Calculated properties

compound	space group	theory	result
Ca₄Pt₃Au	No. 123	r²SCAN	worst-axis ρ0λ 22.2 ×10⁻¹⁶ Ω m²
Ca₂NiRuO₆	No. 12	HSE	calculated min. direct gap 0.34 eV
SrCa₂Al₆	No. 191	r²SCAN	average Sr Bader charge 1.25 e; average Ca Bader charge 1.33 e; average Al Bader charge -0.65 e
AgGeF5	C2/c	r²SCAN	hydrostatic pressure coefficient of the energy gap 44.3 meV/GPa; calculated V(dE_g/dV) -0.91 eV; calculated hydrostatic deformation potential of the lowest direct gap (dE/d ln V) -1.03 eV; bulk modulus (K) 20.6 GPa